Simulation summary

crystal & space group & system & theory & remark & result \\
\hline
amorphous 2:3:1 indium-gallium-zinc oxide & - & O atom (of those within 4 Å) whose 1s level changes most at interstitial H (charge -1) & HSE06 ΔSCF on r2SCAN geometries & not checked against measurements; a learned potential made the glass; without the cell's charged background, about 0.2 eV higher per unit of positive charge; some sites aren't minima in HSE06; some sites include a lasting rearrangement of the glass; most sites probably have a lower form & core-level O 1s binding-energy shift (relative to its element's mean in the defect-free film, mean over 32 sites) -0.34 eV; core-level O 1s binding-energy shift (relative to its element's mean in the defect-free film, lowest of 32 sites) -1.24 eV; core-level O 1s binding-energy shift (relative to its element's mean in the defect-free film, highest of 32 sites) 0.58 eV; core-level O 1s binding-energy shift (relative to its element's mean in the defect-free film, mean over the 4 sites where it's bonded to 2 In and 1 Ga) -0.44 eV; core-level O 1s binding-energy shift (relative to its element's mean in the defect-free film, mean over the 3 sites where it's bonded to 3 In and 1 Ga) -0.32 eV; core-level O 1s binding-energy shift (relative to its element's mean in the defect-free film, mean over the 11 sites where it's bonded to 1 In and 2 Ga) -0.30 eV \\
GeO2-on-germanium system with (001) substrate orientation & - & O atom (bonded to 1 H at 0.98 Å and 2 Ge at 1.89 to 2.04 Å; bonded to the added H; 0.5 Å into the amorphous GeO2 from the interface) at interstitial H (charge +1; 0.1 Å into the amorphous GeO2 from the interface) in a stack & PBEsol ΔSCF on HSE06 geometries & atoms' shifts narrowly missed their lab check; one small model of the interface & core-level O 1s binding-energy shift (relative to the same atom without the defect) 2.17 eV; initial-state part of the O 1s shift (relative to the same atom without the defect) 1.91 eV; final-state (screening) part of the O 1s shift (relative to the same atom without the defect) 0.26 eV \\
periclase (magnesium oxide) & - & Na-Ti pair (Na_Mg–Ti_Mg), charge +1, atom: O with 1 Ti at 1.93 Å, 4 Mg at 2.06 to 2.31 Å and 1 Na at 2.24 Å, 1.9 Å from the defect & r2SCAN ΔSCF & such values missed their lab check & core-level O 1s binding-energy shift (relative to the perfect crystal) 0.79 eV; initial-state part of the O 1s shift (relative to the perfect crystal) 1.31 eV; final-state (screening) part of the O 1s shift (relative to the perfect crystal) -0.52 eV \\
amorphous oxide of In and Ga in the atomic ratio 1:2 & - & O atom (neighbours Ga at 1.88 Å (which has 4 O), Ga at 1.93 Å (4 O), In at 2.12 Å (6 O); 2.1 Å from the defect) at an O vacancy (charge +2; the missing O was bonded to 3 In and 1 Ga; nearest metals Ga at 2.3 Å, In at 2.3 Å, In at 2.4 Å, In at 2.7 Å and Ga at 2.9 Å) & HSE06 ΔSCF on r2SCAN geometries & not checked against measurements; a learned potential made the glass; without the cell's charged background, about 0.2 eV higher per unit of positive charge & core-level O 1s binding-energy shift (relative to its element's mean in the defect-free film) 0.62 eV \\
amorphous In-Zn oxide (In:Zn = 1:5) & - & O atom (of a hydroxyl; neighbours Zn at 1.96 Å (which has 4 O), Zn at 2.00 Å (4 O), Zn at 2.21 Å (5 O); H at 0.976 Å; 0.98 Å from the defect) at interstitial H (charge -1; as a hydroxyl; nearest metals Zn at 2.3 Å, Zn at 2.5 Å, Zn at 2.5 Å, Zn at 2.5 Å and In at 2.8 Å) & LAK ΔSCF on r2SCAN geometries & a learned potential made the glass; it may ionize in a larger cell; metals trap two of the electrons, and in HSE06 such forms are almost never as stable as charge +1; includes a lasting rearrangement of the glass; without the cell's charged background, about 0.2 eV higher per unit of positive charge & core-level O 1s binding-energy shift (relative to its element's mean in the defect-free film) 1.53 eV \\
a-Al2O3 on a-In3GaZn2O8 & - & O atom (bonded to 2 Al at 1.72 to 1.73 Å and 1 In at 2.24 Å; 2.9 Å from the defect's centre; 0.6 Å into the amorphous In3GaZn2O8 from the interface) at an O vacancy (charge 0; 1.2 Å into the amorphous Al2O3 from the interface) in a stack & r2SCAN ΔSCF on HSE06 geometries & atoms' shifts narrowly missed their lab check; one small model of the interface & core-level O 1s binding-energy shift (relative to the mean line inside the amorphous In3GaZn2O8 without the defect) 0.07 eV \\
Ti3AlC(001)/m-HfO2(001)/Ti3AlC(001) stack & - & O atom (bonded to 3 Hf at 2.01 to 2.22 Å; 2.9 Å from the defect's centre; 4.8 Å into the monoclinic HfO2(001) from the electrode's outer plane) at Cl on O's site (2.2 Å into the monoclinic HfO2(001) from the electrode's outer plane) in a stack & PBEsol ΔSCF on r2SCAN geometries & atoms' shifts narrowly missed their lab check; one small model of the interface; the stack's own moments are left out; the shift's zero is unsure by a few tenths of an eV & core-level O 1s binding-energy shift (relative to the mean line 3 to 5.5 Å from the metal in the monoclinic HfO2(001) without the defect) -0.31 eV; initial-state part of the O 1s shift (relative to the mean line 3 to 5.5 Å from the metal in the monoclinic HfO2(001) without the defect) -0.29 eV; final-state (screening) part of the O 1s shift (relative to the mean line 3 to 5.5 Å from the metal in the monoclinic HfO2(001) without the defect) -0.02 eV \\
Al(111) (clean surface) & - & O atom (bonded to H and C, and to Al of the surface) of intact adsorbed iPrOH, at a coverage of 0.91/nm² & r2SCAN ΔSCF on r2SCAN+rVV10 geometries & not checked against measurements & core-level O 1s binding-energy shift (relative to O bonded to H and C in gaseous iPrOH, after adding the adsorbate-free surface's work function) -0.35 eV; initial-state part of the O 1s shift (relative to O bonded to H and C in gaseous iPrOH, after adding the adsorbate-free surface's work function) 2.66 eV; final-state (screening) part of the O 1s shift (relative to O bonded to H and C in gaseous iPrOH, after adding the adsorbate-free surface's work function) -3.01 eV \\
Rh(111) (clean surface) & - & O atom (in OH; bonded to H, and to 3 Rh of the surface) of the adsorbed product of the step H2O → OH* + H* (H2O dissociates at a bond to H), at a coverage of 1.01/nm² & PBEsol ΔSCF on r2SCAN+rVV10 geometries & not checked against measurements; the product may have lower forms & core-level O 1s binding-energy shift (relative to O bonded to 2 H in gaseous H2O, after adding the adsorbate-free surface's work function) -3.23 eV \\
Si0.5Ge0.5(100)-p(2×2) (clean, asymmetric-dimer model) & - & O atom (bonded to C) of intact adsorbed CO, at a coverage of 0.82/nm² & HSE06 ΔSCF on r2SCAN+rVV10 geometries & not checked against measurements; one random arrangement of the alloy; less sure, as electrons probably drifted into a level that the hole pulls down & core-level O 1s binding-energy shift (relative to O bonded to C in gaseous CO) -4.19 eV \\
amorphous Al2O3 on amorphous InGaZnO4 & - & O atom (bonded to 3 Al at 1.77 to 1.98 Å; 2.1 Å from the defect's centre; 4.7 Å into the amorphous Al2O3 from the interface) at an O vacancy (charge +2; 4.3 Å into the amorphous Al2O3 from the interface) in a stack & HSE06 ΔSCF & atoms' shifts narrowly missed their lab check; one small model of the interface; includes a wider rearrangement of the stack & core-level O 1s binding-energy shift (relative to the same atom without the defect) 1.37 eV \\
bare (10-10) β-Si3N4 & - & O atom (bonded to H and C, and to Si of the surface) of intact adsorbed EtOH, at a coverage of 0.76/nm² & HSE06 ΔSCF on r2SCAN+rVV10 geometries & not checked against measurements; a bond of the surface opens & core-level O 1s binding-energy shift (relative to O bonded to H and C in gaseous EtOH) 3.02 eV \\
a-SiO2/1L-MoS2 heterostructure & - & O atom (bonded to 3 Si at 1.76 to 1.80 Å; 4.4 Å from the defect's centre; 5.5 Å into the amorphous SiO2 from the interface) at an O vacancy (charge +2; 1.8 Å into the amorphous SiO2 from the interface) in a stack & HSE06 ΔSCF on HSE06+D3(BJ) geometries & atoms' shifts narrowly missed their lab check; one small model of the interface; includes a wider rearrangement of the stack & core-level O 1s binding-energy shift (relative to the same atom without the defect) 3.32 eV \\
amorphous Al2O3 on the (-201) surface of β-Ga2O3 & - & O atom (bonded to 3 Ga at 1.86 to 2.05 Å; 2.1 Å from the defect's centre; 1.6 Å into the β-Ga2O3 from the interface) at an O vacancy (charge +2; 3.1 Å into the β-Ga2O3 from the interface) in a stack & HSE06 ΔSCF & atoms' shifts narrowly missed their lab check; one small model of the interface; the glass has partly ordered & core-level O 1s binding-energy shift (relative to the same atom without the defect) 0.94 eV \\
Al2O3 on cation-terminated In0.5Ga0.5As(001) & - & added O atom (bonded to 1 H at 0.96 Å and 1 Ga at 1.83 Å with an angle of 110°; 0.3 Å into the amorphous Al2O3 from the interface) at a Ga dangling bond (backed by two As and one O) with added OH (charge 0; 0.2 Å into the amorphous Al2O3 from the interface) in a stack & r2SCAN ΔSCF on HSE06 geometries & atoms' shifts narrowly missed their lab check; one small model of the interface; the alloy is an ordered stand-in & core-level O 1s binding-energy shift (relative to the mean line inside the amorphous Al2O3 without the defect) -0.57 eV \\
beta-Ga2O3 & C2/m & S on O's site, charge +4, on the O site with 3 Ga at 1.84 to 1.94 Å, atom: O with 1 S at 1.58 Å and 1 Ga at 1.98 Å, 1.6 Å from the defect & r2SCAN ΔSCF & such values missed their lab check; metastable, as the same atoms form a lower defect & core-level O 1s binding-energy shift (relative to the same site in the perfect crystal) 3.60 eV; core-level O 1s binding-energy shift (relative to the mean over O's sites in the perfect crystal) 3.38 eV; initial-state part of the O 1s shift (relative to the same site in the perfect crystal) 3.64 eV; final-state (screening) part of the O 1s shift (relative to the same site in the perfect crystal) -0.04 eV \\
bare diamond(100), with symmetric dimers (2×1) & - & O atom (in OH; bonded to H, and to C of the surface) of reacted H2O (split into OH (on C) and H (on C)), coverage 0.99 per nm² & PBEsol ΔSCF on r2SCAN+rVV10 geometries & not checked against measurements; other products may be lower & core-level O 1s binding-energy shift (relative to O bonded to 2 H in gaseous H2O) -1.78 eV \\
amorphous Al2O3 on amorphous InGa3Zn2O8 & - & O atom (bonded to 2 Ga at 1.82 to 2.10 Å, 1 Zn at 2.01 Å and 1 In at 2.24 Å; 4.6 Å from the defect's centre; 4.6 Å into the amorphous InGa3Zn2O8 from the interface) at an O vacancy (charge +2; 6.5 Å into the amorphous InGa3Zn2O8 from the interface) in a stack & PBEsol ΔSCF on HSE06 geometries & atoms' shifts narrowly missed their lab check; one small model of the interface; includes a wider rearrangement of the stack; atoms move off their sites & core-level O 1s binding-energy shift (relative to the mean line inside the amorphous InGa3Zn2O8 without the defect) 0.37 eV; initial-state part of the O 1s shift (relative to the mean line inside the amorphous InGa3Zn2O8 without the defect) 0.40 eV; final-state (screening) part of the O 1s shift (relative to the mean line inside the amorphous InGa3Zn2O8 without the defect) -0.03 eV \\
amorphous InGaZnO4 with 6.9 OH per nm² & - & O atom (in C2H6AlO; bonded to H and Al; accepting an H bond from O) of the adsorbed product of the step O-AlEt2* + H2O → O-AlEt(OH)* + C2H6 (earlier: AlEt3 monomer binds at O-H and loses Et as C2H6), coverage 0.86 per nm² & r2SCAN ΔSCF on r2SCAN+rVV10 geometries & not checked against measurements; one small patch, and a learned potential made the glass; the surface is metastable, as it has a lower form; the product may have lower forms & core-level O 1s binding-energy shift (relative to O bonded to 2 H in gaseous H2O) -4.24 eV; initial-state part of the O 1s shift (relative to O bonded to 2 H in gaseous H2O) -1.55 eV; final-state (screening) part of the O 1s shift (relative to O bonded to 2 H in gaseous H2O) -2.69 eV \\
W(001)/orthorhombic Hf0.5Zr0.5O2/W(001) stack & - & O atom (bonded to 2 Zr at 2.02 to 2.15 Å and 1 Hf at 2.29 Å; 2.1 Å from the defect's centre; 4.0 Å into the orthorhombic Hf0.5Zr0.5O2 from the electrode's outer plane that the polarization points towards) at an O vacancy (2.0 Å into the orthorhombic Hf0.5Zr0.5O2 from the electrode's outer plane that the polarization points towards) in a stack & LAK ΔSCF on r2SCAN geometries & atoms' shifts narrowly missed their lab check; one small model of the interface; the shift's zero is unsure by a few tenths of an eV & core-level O 1s binding-energy shift (relative to the mean line 3 to 5.5 Å from the metal in the orthorhombic Hf0.5Zr0.5O2 without the defect) -0.44 eV \\
amorphous 10:1:1 indium-gallium-zinc oxide & - & O atom (neighbours Ga at 1.98 Å (which has 4 O), In at 2.10 Å (5 O), Zn at 2.11 Å (4 O); 2.47 Å from the defect) at an O vacancy holding one H (charge +1; as H on metal; the missing O was bonded to 1 In, 1 Ga and 1 Zn; nearest metals Ga at 1.8 Å, Zn at 2.0 Å, In at 2.2 Å, In at 3.3 Å and In at 3.7 Å) & LAK ΔSCF on r2SCAN geometries & not checked against measurements; a learned potential made the glass; the structure isn't a minimum in HSE06; without the cell's charged background, about 0.2 eV higher per unit of positive charge & core-level O 1s binding-energy shift (relative to its element's mean in the defect-free film) 0.01 eV \\
Mo(110)/a-SiO2/Mo(110) (+1.8 O/nm²) & - & O atom (bonded to 1 Si at 1.61 Å and 1 Ti at 1.89 Å with an angle of 99°; bonded to the added Ti; 3.3 Å into the amorphous SiO2 from the electrode's outer plane) at Ti on Si's site (2.5 Å into the amorphous SiO2 from the electrode's outer plane) in a stack & LAK ΔSCF on r2SCAN geometries & atoms' shifts narrowly missed their lab check; one small model of the interface; the stack has a lower, rebuilt form; includes a wider rearrangement of the stack; the shift's zero is unsure by a few tenths of an eV & core-level O 1s binding-energy shift (relative to the mean line 3 to 5.5 Å from the metal in the amorphous SiO2 without the defect) -1.98 eV \\
amorphous 1:4:1 indium-gallium-zinc oxide & - & O atom (neighbours Ga at 1.92 Å (which has 4 O), Zn at 2.13 Å (4 O), In at 2.14 Å (6 O), In at 2.16 Å (5 O); 3.77 Å from the defect) at an O vacancy holding two H (charge 0; as two H on metals; the missing O was bonded to 2 Ga and 1 Zn; nearest metals Ga at 1.8 Å, Ga at 2.4 Å, Zn at 2.6 Å, Ga at 3.0 Å and Ga at 3.6 Å) & HSE06 ΔSCF on r2SCAN geometries & not checked against measurements; a learned potential made the glass; includes a lasting rearrangement of the glass & core-level O 1s binding-energy shift (relative to its element's mean in the defect-free film) 0.42 eV \\
amorphous HfO2 on amorphous In2O3 & - & O atom (bonded to 1 S at 1.51 Å and 2 Hf at 2.27 to 2.35 Å; bonded to the added S; 1.5 Å into the amorphous HfO2 from the interface) at an O vacancy with added S (charge +6; 2.2 Å into the amorphous HfO2 from the interface) in a stack & r2SCAN ΔSCF on HSE06 geometries & atoms' shifts narrowly missed their lab check; one small model of the interface; includes a wider rearrangement of the stack & core-level O 1s binding-energy shift (relative to the same atom without the defect) 3.87 eV \\